Computed values

## second intermediate in the aqueous cleavage of the Si-O bond of Si-OH at a bridgehead of the cage Si(OSiH2O)3SiH (a cluster model of SiO2) by water, 3 further explicit waters, in pure water, associative path; at this point: adduct
ωB97M-V/SMD//B3LYP-D4 results
Wiberg bond index of the Si–O bond to the leaving group: 0.66
intrinsic atomic orbital partial charge on the central silicon atom: 1.85 e
IAO charge on the leaving O: -0.85 e

## (0001) surface of β-Si3N4 bearing 6.0 NH2 and 6.0 NH per square nanometer, band of the scissor of NH2 bonded to Si (the lower in wavenumber of 2 such; one mode per cell) at the reacting site after the step N-H* + N-Hf(NH2)3* → (N)2Hf(NH2)2* + NH3 (earlier: HfCl4 binds at N-H and loses Cl as HCl, then NH3 replaces the grafted group's Cl with NH2, releasing HCl (three times)), computational cell 1.5 nm² in area
PBEsol results
remark: such values missed their lab check in r2SCAN+rVV10; the product may have lower forms
harmonic frequency: 1438 cm-1

## Si4O5N2/Si(001) stack, N vacancy (charge 0; spin moment 1 μB; 0.4 Å into the amorphous Si4O5N2 from the interface; nearest its centre are Si at 1.4 Å, Si at 1.5 Å and Si at 2.0 Å) in a stack
PBEsol on HSE06 geometries results
remark: atoms' shifts narrowly missed their lab check; one small model of the interface
initial-state contribution to the defect-induced Si 2p binding-energy shift of an atom 1.4 Å from the defect's center: 0.18 eV
initial-state contribution to the defect-induced Si 2p binding-energy shift of an atom 1.5 Å from the defect's center: 0.15 eV
initial-state contribution to the defect-induced Si 2p binding-energy shift of an atom 2.0 Å from the defect's center: -0.36 eV
initial-state contribution to the defect-induced O 1s binding-energy shift of an atom 2.3 Å from the defect's center: 0.20 eV
initial-state contribution to the defect-induced N 1s binding-energy shift of an atom 2.3 Å from the defect's center: 0.29 eV
initial-state contribution to the defect-induced O 1s binding-energy shift of an atom 2.6 Å from the defect's center: 0.02 eV

## TaP [I41md], free-standing 0.57 nm thick (001) film, 4 atomic layers, unlike faces with the top one Ta-terminated, with 9 F atoms/nm² adsorbed in an ordered layer on the top face, 300 K, current along the more conductive in-plane <100> axis
PBEsol + non-self-consistent spin-orbit coupling on rescaled r2SCAN geometries results
remark: not checked against measurements
ballistic conductance per unit width G/W: 5.68 G₀/nm
ballistic conductance per unit cross-sectional area: 0.776 ×10¹⁵ S/m²
area-normalized ballistic conductance relative to bulk: 21.7
conductivity normalised by its bulk value at the same constant τ: 22.3